DFT results

crystal & space group & method & remark & energy of mixing from Mg4Hf4Cu3AgIn4 and Mg4Zr4Cu3AgIn4 in the P-43m structure [meV/atom] \\
\hline
rhombohedral Mg₄HfZr₃Cu₃AgIn₄ & No. 160 & BEEF-vdW & doubtful: it includes the strain energy of another functional's geometry & -0.859 \\